Computed values

r²SCAN+rVV10 run on Mn/Os(0001) (single adatom) finished: shortest interatomic distance to Os at the equilibrium adsorption site (lowest in energy) = 2.56 angstrom, h_ad at the global-minimum site (zero at the clean surface's outermost atom) = 1.99 angstrom, net Bader charge at the lowest-energy adsorption site = 0.68 e, abs(m_s) of the adatom from Hirshfeld partitioning, lowest-energy adsorption site = 4.31 μ_B, energy of the hcp hollow relative to the fcc hollow = -0.152 eV